Zn$_{2}$Be$_{2}$STe$_{3}$ (Pmm2), pressurized to 1 GPa by HSE06 -> calculated smallest direct gap 2.364 eV, median energy of the optical transitions 6.197 eV
InFeGd$_{3}$ (Pm$\bar{3}$m) by PBEsol -> density of states within about 0.2 eV of the Fermi level 0.857 states/eV per atom, spin polarisation near the Fermi level 5.09 %, largest spin moment on one atom 6.801 μB